DFT results

compound	case	theory	remark	segregation energy from the film's middle (negative if favorable) [eV per Al]
substrate-free HfO₂ film 6 cation layers thick, cut parallel to the (101) plane of the tetragonal P42/nmc crystal	hkl for a 3.6 × 3.6 × 5.2 Å cell, adsorbate-free, 2 Hf → Al substitution + 1 O vacancy per 45 Å² cell, Al in cation layer 1 from the surface	one-shot HSE06 on r²SCAN+rVV10 orbitals and geometries	the same calculation in r2SCAN+rVV10 missed its lab check; the doped film is only metastable; the doped film is only metastable with the dopants in the middle	-0.715